rVV10 gives the silver rhodium bromide Ag$_2$RhBr$_6$ [P-31m, no. 162] (remark: without LO-TO splitting) a top optical phonon of 226 cm-1.
HSE06 gives a Hg$_2$Zn$_2$S$_3$Se(010) slab [Cm, no. 8] (10.0-Å-thick slab) an electron affinity of 4.14 eV.
r2SCAN predicts that the strontium copper gallium silicide SrCuGaSi$_2$ [I-4m2, no. 119] has a volume of 18.4 Å³/atom.
SOGGA predicts that the (010) surface of Ba2CaAg2S4 [C2/m] (4.0 Å film) has an electron affinity of 2.05 eV.
r2SCAN predicts that Cs$_2$N$_3$Br [P4/mbm, no. 127] has a mean electron mass of 0.71 m_e.
PBEsol gives a HfSbTe(100) slab [Immm, no. 71] (3.8-Å-thick slab) a computed band gap of 0.22 eV.
PBEsol+U gives a (001)-oriented surface of chromium bromide CrBr$_2$ [P4$_2$/mnm, no. 136] (7.5-Å-thick slab) a net moment of 1.33 μB/atom.
PBEsol gives a (001)-oriented surface of Sc-Ti-In compound Sc$_5$TiIn$_6$ [Immm, no. 71] (6.6-Å-thick slab) a surface energy of 1.11 J/m2.